DFT results

Q: What does r²SCAN+rVV10 give for PtAg2F6 (R-3)?
A: The elastic tensor component C11 is 71.7 GPa, the elastic tensor component C12 is 53.4 GPa, the elastic tensor component C13 is 39.0 GPa, the elastic tensor component C33 is 36.9 GPa, the elastic tensor component C44 is 13.5 GPa and the elastic tensor component C14 is 4.5 GPa.

Q: What does r²SCAN give for Ir2Rh7Ni2 (P-1)?
A: The elastic tensor component C24 is -19.0 GPa, the elastic tensor component C25 is 13.0 GPa, the elastic tensor component C26 is 32.6 GPa, the elastic tensor component C34 is 29.3 GPa, the elastic tensor component C35 is 9.9 GPa and the elastic tensor component C36 is -23.5 GPa.

Task: estimate the r²SCAN+rVV10 result for HoNa3Cl6 (P2_1/c).
Answer: elastic tensor component C11 35.4 GPa, elastic tensor component C12 19.8 GPa, elastic tensor component C13 14.5 GPa, elastic tensor component C22 53.8 GPa, elastic tensor component C23 16.4 GPa and elastic tensor component C33 42.0 GPa

Task: estimate the r²SCAN result for Pt8Pd2Cr (C2/m).
Answer: elastic tensor component C46 -1.5 GPa

Experiment gives Er (P63/mmc) a C11 of 86.34 GPa (hexagonal, single crystal, 298 K), a C12 of 30.5 GPa (hcp, single crystal, 298 K, adiabatic), a C13 of 22.7 GPa (hcp, single crystal, 298 K), a C33 of 85.54 GPa (hexagonal, single crystal, 298 K) and a C44 of 28.1 GPa (hcp, single crystal, 298 K, adiabatic).
Task: estimate the r²SCAN result for Er (P63/mmc).
Answer: elastic tensor component C11 90.2 GPa, elastic tensor component C12 30.6 GPa, elastic tensor component C13 17.4 GPa, elastic tensor component C33 88.0 GPa and elastic tensor component C44 31.3 GPa

Q: What does r²SCAN give for Al6La4O15 (C2/c)?
A: The elastic tensor component C44 is 42.7 GPa, the elastic tensor component C55 is 28.9 GPa, the elastic tensor component C66 is 41.6 GPa, the elastic tensor component C15 is -8.5 GPa, the elastic tensor component C25 is -9.3 GPa and the elastic tensor component C35 is -17.7 GPa.

Task: estimate the r²SCAN result for Ta3CaBa4O12 (Im-3m).
Answer: elastic tensor component C11 296 GPa, elastic tensor component C12 85.1 GPa and elastic tensor component C44 77.2 GPa

Q: What does r²SCAN give for PtPd4Zr2 (C2/m)?
A: The elastic tensor component C11 is 263 GPa, the elastic tensor component C12 is 157 GPa, the elastic tensor component C13 is 121 GPa, the elastic tensor component C22 is 249 GPa, the elastic tensor component C23 is 161 GPa and the elastic tensor component C33 is 240 GPa.

Q: What does r²SCAN give for CaPd4 (I4/m)?
A: The elastic tensor component C11 is 172 GPa, the elastic tensor component C12 is 90.3 GPa, the elastic tensor component C13 is 96.0 GPa, the elastic tensor component C33 is 157 GPa, the elastic tensor component C44 is 52.0 GPa and the elastic tensor component C66 is 46.6 GPa.

Q: What does r²SCAN give for CuZr3N (Cmcm)?
A: The elastic tensor component C44 is 61.1 GPa, the elastic tensor component C55 is 84.6 GPa and the elastic tensor component C66 is 64.5 GPa.

Task: estimate the r²SCAN result for Ru2Ba2Ge2C (C2/m).
Answer: elastic tensor component C44 32.1 GPa, elastic tensor component C55 29.7 GPa, elastic tensor component C66 34.3 GPa, elastic tensor component C15 -1.4 GPa, elastic tensor component C25 10.4 GPa and elastic tensor component C35 -8.8 GPa

Task: estimate the r²SCAN+rVV10 result for SrCu2F8 (C2/m).
Answer: elastic tensor component C44 13.2 GPa, elastic tensor component C55 17.6 GPa, elastic tensor component C66 5.9 GPa, elastic tensor component C15 -16.4 GPa, elastic tensor component C25 7.0 GPa and elastic tensor component C35 -1.1 GPa

Q: What does r²SCAN give for Sn3Sr5 (I4/mcm)?
A: The elastic tensor component C11 is 59.9 GPa, the elastic tensor component C12 is 17.8 GPa, the elastic tensor component C13 is 17.4 GPa, the elastic tensor component C33 is 39.8 GPa, the elastic tensor component C44 is 20.5 GPa and the elastic tensor component C66 is 30.4 GPa.

Q: What does r²SCAN+rVV10 give for RhY4TeSe2 (P2/m)?
A: The elastic tensor component C11 is 111 GPa, the elastic tensor component C12 is 44.8 GPa, the elastic tensor component C13 is 50.9 GPa, the elastic tensor component C22 is 122 GPa, the elastic tensor component C23 is 50.9 GPa and the elastic tensor component C33 is 106 GPa.

Q: What does r²SCAN+rVV10 give for NpS3 (P2_1/m)?
A: The elastic tensor component C11 is 86.1 GPa, the elastic tensor component C12 is 23.6 GPa, the elastic tensor component C13 is 15.1 GPa, the elastic tensor component C22 is 104 GPa, the elastic tensor component C23 is 25.3 GPa and the elastic tensor component C33 is 38.2 GPa.

Q: What does r²SCAN give for Sm2SiO4Se (Pbcm)?
A: The elastic tensor component C11 is 214 GPa, the elastic tensor component C12 is 79.8 GPa, the elastic tensor component C13 is 56.4 GPa, the elastic tensor component C22 is 211 GPa, the elastic tensor component C23 is 66.1 GPa and the elastic tensor component C33 is 210 GPa.

Task: estimate the r²SCAN result for Y2Cu3Zn2 (C2/m).
Answer: elastic tensor component C46 -3.9 GPa

Task: estimate the r²SCAN+U result for Ti4Y3CaO12 (P1).
Answer: elastic tensor component C24 9.7 GPa, elastic tensor component C25 -3.9 GPa, elastic tensor component C26 4.6 GPa, elastic tensor component C34 7.9 GPa, elastic tensor component C35 7.8 GPa and elastic tensor component C36 -4.5 GPa

Q: What does r²SCAN give for IrMgBiO6 (P-31c)?
A: The elastic tensor component C11 is 260 GPa, the elastic tensor component C12 is 110 GPa, the elastic tensor component C13 is 71.5 GPa, the elastic tensor component C33 is 129 GPa, the elastic tensor component C44 is 60.2 GPa and the elastic tensor component C15 is -15.0 GPa.

Task: estimate the r²SCAN result for ZnCuHfMg (F-43m).
Answer: elastic tensor component C11 149 GPa, elastic tensor component C12 83.7 GPa and elastic tensor component C44 79.0 GPa

Task: estimate the r²SCAN+rVV10 result for ZnC8O4F4·4H2O (P-1).
Answer: elastic tensor component C24 0.3 GPa, elastic tensor component C25 -4.2 GPa, elastic tensor component C26 -0.8 GPa, elastic tensor component C34 0.2 GPa, elastic tensor component C35 -30.1 GPa and elastic tensor component C36 11.0 GPa

Task: estimate the r²SCAN+rVV10 result for Ga2Ag2Te3S (C2).
Answer: elastic tensor component C46 -1.0 GPa

Task: estimate the r²SCAN result for SrAu2Zn2In (P-3m1).
Answer: elastic tensor component C11 137 GPa, elastic tensor component C12 69.7 GPa, elastic tensor component C13 41.4 GPa, elastic tensor component C33 78.6 GPa, elastic tensor component C44 24.2 GPa and elastic tensor component C14 3.8 GPa

Task: estimate the r²SCAN result for La2AlGe2 (C2/m).
Answer: elastic tensor component C11 129 GPa, elastic tensor component C12 23.8 GPa, elastic tensor component C13 28.3 GPa, elastic tensor component C22 135 GPa, elastic tensor component C23 55.9 GPa and elastic tensor component C33 125 GPa